Task: estimate the GGA-PBEsol result for SnGaLa$_6$Mg$_4$ (space group Cmmm) (2/2 superlattice).
Answer: mean distance from Ga to its 12 nearest neighbours 3.462 Å